Calculated properties

- tetragonal Zr8N5 [P-4m2], Sn on the Zr site (Sn_{Zr}) (site 1 of 4), doped with 6.25% tin: r2SCAN density of states within about 0.4 eV of the Fermi energy 0.463 states/eV per atom
- huebnerite manganese tungstate: r2SCAN magnetic moment 0.8 μB per atom
- rhombohedral PbSnSTe [R3m]: PBE (remark: without LO-TO splitting) highest phonon wavenumber at q = 0 (without LO–TO splitting) 160 1/cm
- monoclinic MgSnO2 [Pm]: PBE0@PBE computed largest energy gap near the Fermi level 3.477 eV, computed E_LUMO − E_HOMO 3.477 eV
- monoclinic Cs4Sb3AsP2 [Cm]: PBE volume per atom 46 Å³/atom
- Ti2MnFe9N3 [P-3m1]: LDA (remark: doubtful: it includes the strain energy of another functional's geometry) ΔEf -0.5 eV atom⁻¹
- cubic SiSn [F-43m]: PBEsol lattice constant a 5.993 Å
- pyrite-type nickel diarsenide: PET-OMat-S (machine-learned potential) ΔEf -0.2 eV atom⁻¹
- tetragonal LiMg6MnO8 [P4/mmm], Cl on the O site (Cl_{O}) (next to 6 Mg), 1/16 substitution: PBEsol lattice constant a 4.275 Å, cell length c 8.566 Å, mean distance between the dopant and its 6 nearest neighbours 2.325 Å, ΔV_atom/V_atom 5.901 %
- (100)-oriented monoclinic IrCoSi2 surface [P2_1], film 13.7 angstroms in thickness: PBEsol work function Φ 4.8 eV
- orthorhombic TiMoSi4 [F222]: r2SCAN lattice constant a 4.665 Å, b lattice parameter 8.261 Å, cell length c 8.522 Å, mass density 5.182 g/cm^3, average nearest-neighbor distance ⟨dNN⟩ 2.504 Å, average distance between Mo and its 10 nearest neighbours 2.658 Å
- (010)-oriented orthorhombic MgPbS2 surface [Pmmn], film 11.4 angstroms in thickness: PET-OMAD-S (machine-learned potential) surface energy 0.2 J/m²
- orthorhombic W3Mo2 [Fmmm], Nb on the W site (Nb_{W}) (next to 2 Mo and 6 W), doped with 4.76% niobium: LDA density of states within about 0.4 eV of the Fermi energy 0.550 states/eV per atom
- (110)-oriented tetragonal TiZrN2 surface [P4/mmm], film 8.8 angstroms in thickness: r2SCAN density of states within about 0.2 eV of the Fermi energy 0.422 states/eV per atom
- (110)-oriented tetragonal SrCaTe2 surface [P4/mmm], film 12.9 angstroms in thickness: HSE06@PBE computed bandgap 2.7 eV
- TiCuAl2 [P4/mmm], neutral Ti vacancy, 32-atom cell, from the pure elements: PET-OMAD-S (machine-learned potential) formation energy 2.1 eV